amorphous In-Ga-Zn oxide (In:Ga:Zn = 2:3:1), In atom (bonded to 6 O; 2.56 Å from the defect) at an O vacancy holding two H (charge +2; as one H on metal and a hydroxyl; the missing O was bonded to 2 In and 1 Ga; nearest metals Ga at 1.8 Å, In at 2.1 Å, In at 2.5 Å, Ga at 2.9 Å and Zn at 3.1 Å) by HSE06 on r2SCAN geometries (remark: such values missed their lab check, which had only other elements; a learned potential made the glass) -> ¹¹⁵In nuclear quadrupole coupling constant (C_Q) -255 MHz
the reaction HCOOH* → COOH* + H* on Mo(321) precovered with 7.2 Cl per nm², 1.11 nm² cell by harmonic transition-state theory on optB88-vdW//rev-vdW-DF2 (remark: the same calculation in rev-vdW-DF2 missed its lab check on clean surfaces' barriers; the barrier may be too high, as the path starts above the reactants' lowest state; any barrier to entering the layer is left out) -> log10(reaction probability per collision from the gas) at 300 °C, site blocking by the layer ignored -1.6
monoclinic hafnium dioxide, Ba-Zr pair (Ba_Hf–Zr_Hf), charge state -2 by r2SCAN -> avg. Bader charge (2 O sites, 3.1 Å from defect center) -1.30 e, Bader effective charge of an individual O atom at a distance of 3.2 Å from the defect center -1.35 e, Bader effective charge of an individual O atom at a distance of 3.5 Å from the defect center -1.35 e, Bader effective charge of an individual O atom at a distance of 3.8 Å from the defect center -1.36 e, Bader effective charge of an individual O atom at a distance of 4.0 Å from the defect center -1.33 e, Bader effective charge of an individual O atom at a distance of 4.1 Å from the defect center -1.36 e
amorphous phase of In-Ga-Zn-O with 1:2:1 cation stoichiometry, O atom (bonded to 2 Ga and 2 Zn; 3.58 Å from the defect) at an O vacancy holding one H (charge -1; as H on metal; the missing O was bonded to 2 Ga and 1 Zn; nearest metals Ga at 1.4 Å, Ga at 2.1 Å, Zn at 2.6 Å, Ga at 2.9 Å and Ga at 3.1 Å) by r2SCAN (remark: not checked against measurements; a learned potential made the glass; it may ionize in a larger cell; metals trap two of the electrons, and in HSE06 such forms are almost never as stable as charge +1; without the cell's charged background, about 0.2 eV higher per unit of positive charge; with the core hole its sign may differ) -> initial-state O 1s binding energy relative to the average for oxygen in the defect-free film 0.35 eV, defect-induced initial-state shift in the O 1s binding energy of the same atom -0.45 eV
single oxygen vacancy near the interface between (100)-oriented orthorhombic HfO2 and the amorphous SiO2 beneath it, 3.0 Å into the orthorhombic HfO2 from interface 1, total charge +1, reaction: H in the O vacancy → the vacancy + H on a nearby anion by r2SCAN + harmonic transition-state theory (remark: one path at one site in one model; only H's modes are counted; no tunnelling; not checked against measurements) -> deuterium kinetic isotope effect (kH/kD) on the forward rate constant at 125 °C 0.6, deuterium kinetic isotope effect (kH/kD) on the forward rate constant at 400 °C 0.9, reverse-rate isotope ratio, H over D, at T = 125 °C 1.7, reverse-rate isotope ratio, H over D, at T = 400 °C 1.6
protolytic elimination of CH4 from W(CH3)5(OH) + H2O to form W(CH3)4(OH)2 in the gas phase by r2SCAN-D4//ωB97X-D3(BJ) (remark: the same calculation in ωB97M-V missed its lab check on activation energies) -> Δ‡H at 298 K (singlet PES, referenced to separated reactants) 26.0 kJ mol⁻¹
amorphous In-Zn oxide (In:Zn = 1:2), O atom (bonded to 1 In and 3 Zn; 3.15 Å from the defect) at an O vacancy (charge 0; the missing O was bonded to 5 Zn; nearest metals Zn at 1.7 Å, Zn at 1.8 Å, Zn at 2.0 Å, Zn at 2.1 Å and Zn at 2.5 Å) by HSE06 on r2SCAN geometries (remark: such values missed their lab check; a learned potential made the glass; it may ionize in a larger cell) -> ¹⁷O quadrupole coupling C_Q (eQV_zz/h) 2.81 MHz
SiH4* → SiH3* + H* elementary reaction on Si-terminated PtSi ((011) facet, axes b < a < c) with an F precoverage of 10.1 per nm², periodic surface cell of 1.58 square nanometres by r2SCAN+rVV10//rev-vdW-DF2 (remark: the same calculation in rev-vdW-DF2 missed its lab check on clean surfaces' barriers; the surface itself rearranges; the layer rearranges into a lower form than its reference; an adsorbed state may be short-lived; it may split as it lands; the layer has a lower arrangement that the search missed; counts from the reactant's rearranged layer; the top may be too high, as its layer is in a higher form than the reactant's; may include a further rebuilding of the surface; the barrier may be too low, as DFT didn't follow the whole path) -> activation energy (Ea) relative to the adsorbed reactant state 0.82 eV
monolayer AlGaS2Se in the α-In2Se3 structure (bottom to top: S-Al-Se-Ga-S), polar starting point (bottom metal in tetrahedra, top metal in octahedra), relaxed by HSE06 on r2SCAN+rVV10 geometries (remark: not checked against measurements; another form is lower than the polar one) -> vacuum-aligned VBM (top-side vacuum, at fractional distance 0.08 from Γ to M) -6.755 eV, CB edge position (M point) vs. top vacuum level -4.979 eV
gas-phase ion-pair formation e⁻ + MoO2H(iPr-amd) → MoO2(iPr-amd)⁺ + H⁻ + e⁻, iPr-amd: N,N'-diisopropylacetamidinato by B2GP-PLYP-D3(BJ)//ωB97X-D3(BJ) (remark: not checked against measurements) -> minimum energy thermochemically required for the reaction at 0 K 8.81 eV
indium zinc oxide (amorphous, 5 In per 1 Zn), O atom (bonded to 4 In; to 3 In without the defect; 3.73 Å from the defect) at an O vacancy (charge +2; the missing O was bonded to 3 In; nearest metals In at 2.1 Å, In at 2.1 Å, In at 2.7 Å, Zn at 3.0 Å and In at 3.8 Å) by HSE06 on r2SCAN geometries (remark: such values missed their lab check; a learned potential made the glass) -> ¹⁷O quadrupole coupling C_Q (eQV_zz/h) -1.90 MHz
defect complex of N_O and H near the interface of amorphous Al2O3 on amorphous InGaZn4O7, depth in a-InGaZn4O7 = 6.4 Å, relative to interface 1 by HISS (remark: one site in one model; shallow levels aren't counted; includes a wider rearrangement of the stack; a more oxidized form may be more stable) -> lowest-formation-energy charge state with the Fermi level at the valence band edge of amorphous InGaZn4O7 6 e
Hf0.5Zr0.5O2 (polar orthorhombic, No. 29) doped with Ge and Ce on 3.12% and 3.12% of the cation sites respectively, zero stress, single Hf15Zr15GeCeO64 SQS, single domain, axis 1 ∥ long axis, axis 3 ∥ P (fluorite reference) by HSE06 (remark: not checked against measurements) -> piezoelectric constant e33 -1.46 C/m², piezoelectric constant e31 -2.14 C/m², piezoelectric constant e32 -1.61 C/m², piezoelectric constant e15 -0.37 C/m², piezoelectric constant e24 0.67 C/m²
first transition state in the aqueous cleavage of the Si-P bond of Si(OH)3-PH2 (a cluster model of phosphorus-doped silicon) by F⁻, 3 further explicit waters, etchant at 1 mol/L, associative path; at this point: Si-F forms by B3LYP-D4/C-PCM -> interatomic distance r(Si-P) for the bond to the departing group 2.264 angstrom, imaginary-mode frequency νi (magnitude) 126 cm⁻¹, forming Si–F bond distance 2.220 angstrom, bond angle between the attacking and departing groups 80 degrees
the product complex of the gas-phase ligand exchange Ti(CH3)3I + Al(CH3)3 → Ti(CH3)4 + Al(CH3)2I, singlet by ωB97X-D3(BJ) -> entropy minus the summed entropies of the isolated reactants, all at 1 bar and 298 K -204.7 J/(mol K), additional inter-reactant Ti–Al bond distance 2.77 angstrom, Mayer bond order of the additional Ti–Al bond between the two reactants 0.19, additional inter-reactant Ti–C bond distance 2.82 angstrom, Mayer bond order of the additional Ti–C bond between the two reactants 0.18, Hirshfeld charge of the first reactant fragment 0.00 e
hexagonal 4H-SiC(0001) with one OH per top-layer Si, ordered monolayer of the aminosilane C10H12F5NSi (O-H* + R-SiMe2(NMe2) → O-SiMe2R* + HNMe2, R = pentafluorophenyl) by r2SCAN+rVV10 on rev-vdW-DF2 geometries (remark: this kind of calculation missed its lab check; on the hexagonally stacked one of this polytype's two terraces) -> surface density that minimises the energy per adsorbed molecule (2.04, 2.44 and 3.05 compared) 2.04 molecules/nm²